crystal, space group, system, functional, remark, result
OH-terminated α-cristobalite SiO2(101) with 4.9 single Si-OH groups per nm², -, "band of the antisymmetric Mo-Cl stretch of Cl bonded to Mo (one mode per cell) at the reacting site before the step O-MoCl4* + SiH4 → O-MoHCl3* + SiH3Cl (earlier: MoCl5 binds at O-H and loses Cl as HCl), 1.6 nm² cell", r2SCAN+rVV10, such values missed their lab check in r2SCAN+rVV10, harmonic normal-mode frequency 433 cm⁻¹; harmonic wavenumber after deuteration (H → D) 434 cm⁻¹
HfO2 (hafnium oxide), Pca21, "Ti_Hf-F_O complex, charge 0, spin 1/2, on the O site with 3 Hf at a mean 2.10 Å, about C1 symmetry, nucleus: O with 1 Ti at 2.09 Å and 3 Hf at 2.11 to 2.22 Å, 2.09 Å from the atom with the most spin", r2SCAN on HSE06 geometries, the electron may be partly the host's own; in a test radical the isotropic part was over 25% off the all-electron value, isotropic ¹⁷O HFCC -0.73 MHz; anisotropic ¹⁷O hyperfine coupling constant b (A∥ = a + 2b) -3.06 MHz